When amorphous As29Ge19Si11Se41 is calculated with r2SCAN+rVV10 (remark: a learned potential made the glass), the mass density (ρ) is 4.239 g/cm3, the modulus of elasticity is 24.9 GPa, the average CN is 2.87, the avg. bond length is 2.410 Å and the formation energy E_f is -0.128 eV/atom.

We ran r2SCAN+rVV10 on amorphous Al58Ti42 oxide (remark: a learned potential made the glass) and found that its mass density (ρ) is 3.523 g/cm3, its modulus of elasticity is 137 GPa, its average cation CN is 5.06, its avg. bond length is 1.873 Å and its formation energy E_f is -3.24 eV/atom.

We ran r2SCAN+rVV10 on amorphous Al78Ti22 oxide (remark: a learned potential made the glass) and found that its mass density (ρ) is 3.347 g/cm3, its modulus of elasticity is 146 GPa, its average cation CN is 4.85, its avg. bond length is 1.844 Å and its formation energy E_f is -3.23 eV/atom.

We ran r2SCAN on a-Fe₅₀Ni₂₉B₂₁ (remark: a learned potential made the glass) and found that its mass density (ρ) is 7.684 g/cm3, its average CN is 12.1, its avg. bond length is 2.432 Å and its formation energy E_f is -0.0148 eV/atom.

We ran r2SCAN+rVV10 on non-crystalline Ge₁₆S₄₄Se₂₉Te₁₁ (remark: a learned potential made the glass) and found that its mass density (ρ) is 3.518 g/cm3, its modulus of elasticity is 12.5 GPa, its average CN is 2.34, its avg. bond length is 2.307 Å and its formation energy E_f is -0.0679 eV/atom.

When a-W₅₅Fe₃₀B₁₅ is calculated with r2SCAN (remark: a learned potential made the glass), the mass density (ρ) is 14.93 g/cm3, the average CN is 12.3, the avg. bond length is 2.678 Å and the formation energy E_f is 0.242 eV/atom.

When non-crystalline 37BaO–34SiO₂–29GeO₂ (mol%) is calculated with r2SCAN+rVV10 (remark: a learned potential made the glass), the mass density (ρ) is 4.252 g/cm3, the modulus of elasticity is 56.4 GPa, the average cation CN is 5.47, the avg. bond length is 2.292 Å and the formation energy E_f is -2.74 eV/atom.

We ran r2SCAN+rVV10 on non-crystalline 81.8La₂O₃–18.2MgO (mol%) (remark: a learned potential made the glass) and found that its mass density (ρ) is 6.087 g/cm3, its modulus of elasticity is 80.1 GPa, its average cation CN is 6.11, its avg. bond length is 2.419 Å and its formation energy E_f is -3.57 eV/atom.

When amorphous Ta51Nb49 oxide is calculated with r2SCAN+rVV10 (remark: a learned potential made the glass), the mass density (ρ) is 5.704 g/cm3, the modulus of elasticity is 80.4 GPa, the average cation CN is 5.68, the avg. bond length is 1.959 Å and the formation energy E_f is -2.93 eV/atom.

We ran r2SCAN+rVV10 on non-crystalline 53.8Al₂O₃–46.2BaO (mol%) (remark: a learned potential made the glass) and found that its mass density (ρ) is 3.903 g/cm3, its modulus of elasticity is 79.5 GPa, its average cation CN is 5.04, its avg. bond length is 2.214 Å and its formation energy E_f is -3.25 eV/atom.

When amorphous Hf35Zr32Si17Ba16 oxide is calculated with r2SCAN+rVV10 (remark: a learned potential made the glass), the mass density (ρ) is 6.072 g/cm3, the modulus of elasticity is 89.8 GPa, the average cation CN is 6.09, the avg. bond length is 2.210 Å and the formation energy E_f is -3.52 eV/atom.

When non-crystalline 69ZrO₂–31MgO (mol%) is calculated with r2SCAN+rVV10 (remark: a learned potential made the glass), the mass density (ρ) is 4.973 g/cm3, the modulus of elasticity is 141 GPa, the average cation CN is 6.00, the avg. bond length is 2.107 Å and the formation energy E_f is -3.49 eV/atom.

We ran a learned potential on non-crystalline Ge₁₉Se₈₁ and found that its mass density (ρ) is 3.993 g/cm3, its atomic density is 30.93 atoms/nm³ and its mean coordination number (MCN) is 2.383.

When amorphous In92Zn8 oxide is calculated with r2SCAN+rVV10 (remark: a learned potential made the glass), the mass density (ρ) is 6.783 g/cm3, the modulus of elasticity is 104 GPa, the average cation CN is 5.44, the avg. bond length is 2.150 Å and the formation energy E_f is -1.75 eV/atom.

We ran r2SCAN on non-crystalline W₅₀Cu₂₅N₁₅Hf₁₀ (remark: a learned potential made the glass) and found that its mass density (ρ) is 14.78 g/cm3, its average CN is 11.0, its avg. bond length is 2.723 Å and its formation energy E_f is 0.0802 eV/atom.

We ran r2SCAN+rVV10 on non-crystalline 56.6Ta₂O₅–32.1Al₂O₃–11.3ZrO₂ (mol%) (remark: a learned potential made the glass) and found that its mass density (ρ) is 6.182 g/cm3, its modulus of elasticity is 92.0 GPa, its average cation CN is 5.17, its avg. bond length is 1.922 Å and its formation energy E_f is -3.10 eV/atom.